Calculated properties

Task: estimate the optB88-vdW//r²SCAN+rVV10 result for the reaction MoO2Cl2 → MoO2Cl* + Cl* at a full inhibitor layer of pyrrole (bound by pyrrole → C4H4N* + ½ H2; 4.6 per nm²), less one molecule per cell, on pristine Mo(110) (surface cell area 1.54 nm²) (remark: not checked against measurements; the inhibitors move aside, over an unknown barrier).
Answer: E(adsorbed products) − E(separated reactants) -2.12 eV

Q: What does r²SCAN+rVV10//rev-vdW-DF2 give for the reaction Ru(cyclo[C(CH(CH2)(CH3))CHCHC(CH3)CHCH])(chd)* → Ru(chd)* + cyclo[C(CH(CH2)(CH3))CHCHC(CH3)CHCH]* on Ru(10-15) (chd: 1,3-cyclohexadiene) (remark: this method puts whole depositions too far uphill)?
A: The reaction energy relative to isolated adsorbed species, without coadsorbate interactions is -1.14 eV.